Calculated properties

| Crystal | Symmetry | Functional | Remark | ΔHf [eV atom⁻¹] |
|---|---|---|---|---|
| CuInO₂ | No. 5 | GGA-PBEsol | - | -0.96 |
| KBaSb | No. 216 | r²SCAN | - | -0.98 |
| Mg3Pd4Hg2 | P-3m1 | r²SCAN | - | -0.48 |
| NiPd₃Te₆ | No. 160 | r²SCAN | doubtful: it includes the strain energy of another functional's geometry | -0.28 |